Computed values

ωB97X-D3(BJ) run on transition state for the insertion reaction SiH3N(CH3)2 + SiF2 → CH3N(CH3)SiH2SiHF2 in the gas phase, via the spin-singlet route finished: imaginary frequency ν‡ (absolute value) = 411 cm⁻¹, sum of Hirshfeld atomic charges Σq over the fragment from reactant 1 = 0.09 e
ωB97X-D3(BJ) run on In(CH3)3 + SiHCl3 → In(SiCl3)(CH3)2 + CH4 silylation transition state in the gas phase, via the spin-singlet route finished: imaginary frequency ν‡ (absolute value) = 1446 cm⁻¹, length of the extra indium-hydrogen bond connecting the two reaction partners = 1.91 Å, Mayer bond index of the additional In–H bond joining the two reactants = 0.16, sum of Hirshfeld atomic charges Σq over the fragment from reactant 1 = 0.14 e
ωB97X-D3(BJ) run on transition state of the gas-phase protolysis Cu(iPr-amd) + N2H4 → Cu(NH2NH) + HiPr-amd, singlet path; HiPr-amd: N,N'-diisopropylacetamidine, iPr-amd: N,N'-diisopropylacetamidinate finished: imaginary frequency ν‡ (absolute value) = 1277 cm⁻¹, sum of Hirshfeld atomic charges Σq over the fragment from reactant 1 = 0.14 e
ωB97X-D3(BJ) run on transition state of the gas-phase reaction HfCpCl3 + Si(OCH3)(OSiH3)3 → Hf(OSi(OSiH3)3)CpCl2 + CH3Cl, singlet path; second reactant: a molecular model of a methoxy group; surface modeled: silica finished: imaginary frequency ν‡ (absolute value) = 597 cm⁻¹, sum of Hirshfeld atomic charges Σq over the fragment from reactant 1 = -0.05 e
ωB97X-D3(BJ) run on transition-state structure for vapor-phase formation of Hf(OC6H5)Cl3 and HCl from HfCl4 and C6H5OH, singlet path; second reactant: a molecular model of a phenolic hydroxyl; surface modeled: an oxidised carbon mask, or a resist finished: imaginary frequency ν‡ (absolute value) = 500 cm⁻¹, sum of Hirshfeld atomic charges Σq over the fragment from reactant 1 = -0.01 e
ωB97X-V run on transition state of the gas-phase ligand metathesis of MoOF4 with AlH(CH3)2 yielding MoH(O)F3 and Al(CH3)2F, step 2 of the 2-step path with 2S+1 = 1 finished: imaginary frequency ν‡ (absolute value) = 91 cm⁻¹, sum of Hirshfeld atomic charges Σq over the fragment from reactant 1 = -0.20 e
ωB97X-D3(BJ) run on the transition state of the gas-phase reaction Ru(cymene) + Si(OH)4 → RuH(OSi(OH)3)(cymene), singlet path; second reactant: a molecular model of a silanol, in a model with no Si-H; surface modeled: silica; cymene: p-cymene (remark: another of the model's groups binds in the highest saddle, which may lie too low) finished: imaginary frequency ν‡ (absolute value) = 1084 cm⁻¹, length of the extra ruthenium-silicon bond connecting the two reaction partners = 2.68 Å, Mayer bond index of the additional Ru–Si bond joining the two reactants = 0.12, length of the extra ruthenium-oxygen bond connecting the two reaction partners = 2.27 Å, Mayer bond index of the additional Ru–O bond joining the two reactants = 0.26, sum of Hirshfeld atomic charges Σq over the fragment from reactant 1 = 0.12 e
ωB97X-D3(BJ) run on transition state of the gas-phase oxidative addition Ru(PhEt) + H2O → RuH(PhEt)(OH), triplet path; PhEt: ethylbenzene finished: imaginary frequency ν‡ (absolute value) = 1216 cm⁻¹, sum of Hirshfeld atomic charges Σq over the fragment from reactant 1 = 0.17 e, total spin population on the atoms of the first reactant = 1.73
ωB97X-D3(BJ) run on the transition state of the gas-phase addition WOCl4 + H2O → W(OH)2Cl4, singlet path finished: imaginary frequency ν‡ (absolute value) = 1467 cm⁻¹, sum of Hirshfeld atomic charges Σq over the fragment from reactant 1 = -0.09 e
ωB97X-D3(BJ) run on transition state of the gas-phase protolysis Si(CH3)3(N(CH3)2) + HCl → SiCl(CH3)3 + HN(CH3)2, via the spin-singlet route finished: imaginary frequency ν‡ (absolute value) = 109 cm⁻¹, sum of Hirshfeld atomic charges Σq over the fragment from reactant 1 = 0.18 e
ωB97X-D3(BJ) run on transition state of the gas-phase oxygen transfer PtCl2(CO) + N2O → PtOCl2(CO) + N2, via the spin-singlet route finished: imaginary frequency ν‡ (absolute value) = 987 cm⁻¹, sum of Hirshfeld atomic charges Σq over the fragment from reactant 1 = -0.03 e, magnitude of the net spin population on the first reactant's atoms = 0.17
ωB97X-D3(BJ) run on the transition state of the gas-phase silylation Ni(CH2CHCH2)Cp + SiH4 → Ni(SiH3)Cp + CH3CHCH2, singlet path finished: imaginary frequency ν‡ (absolute value) = 800 cm⁻¹, length of the extra nickel-hydrogen bond connecting the two reaction partners = 1.43 Å, Mayer bond index of the additional Ni–H bond joining the two reactants = 0.55, length of the extra carbon-silicon bond connecting the two reaction partners = 2.96 Å, Mayer bond index of the additional C–Si bond joining the two reactants = 0.14, sum of Hirshfeld atomic charges Σq over the fragment from reactant 1 = 0.03 e
ωB97X-D3(BJ) run on transition state of the gas-phase ligand metathesis of SiCl(CH3)3 with AlCl3 yielding SiCl2(CH3)2 and Al(CH3)Cl2, via the spin-singlet route finished: imaginary frequency ν‡ (absolute value) = 228 cm⁻¹, sum of Hirshfeld atomic charges Σq over the fragment from reactant 1 = 0.14 e
ωB97X-D3(BJ) run on the transition state of the gas-phase ligand exchange InCl3 + Al(C2H5)3 → In(C2H5)Cl2 + Al(C2H5)2Cl, singlet path finished: imaginary frequency ν‡ (absolute value) = 34 cm⁻¹, sum of Hirshfeld atomic charges Σq over the fragment from reactant 1 = -0.18 e
ωB97X-D3(BJ) run on transition state of the gas-phase reaction Si(CH3)3(N(CH3)2) + HOSiH2OSiH2OH → Si(CH3)3(OSiH2OSiH2OH) + HN(CH3)2, singlet path; second reactant: a molecular model of a pair of neighbouring silanols; surface modeled: silica finished: imaginary frequency ν‡ (absolute value) = 100 cm⁻¹, sum of Hirshfeld atomic charges Σq over the fragment from reactant 1 = 0.40 e
ωB97X-D3(BJ) run on gas-phase transition structure for the formation of Si(CH3)3(OSiF(OSiH3)2) and CH3OH from Si(CH3)3(OCH3) and SiF(OH)(OSiH3)2, singlet path; second reactant: a molecular model of a silanol beside a fluoride; surface modeled: silica finished: imaginary frequency ν‡ (absolute value) = 213 cm⁻¹, sum of Hirshfeld atomic charges Σq over the fragment from reactant 1 = 0.21 e